First-principles data

Formula & Space group & System & Method & Isotopically pure average lattice thermal conductivity at 300 K (r2SCAN, BTE) [W/m·K] & Four-phonon scattering fraction for heat-carrying modes at 300 K from the Boltzmann transport equation with r2SCAN [%] & MFP below which phonons contribute 50% of κ$_{lat}$ at 300 K (r²SCAN, BTE) [nm] \\
\hline
ScAsO3 & R-3 & temperature: 300 & r²SCAN+rVV10 & 15.61 & 3.5 & 77.5 \\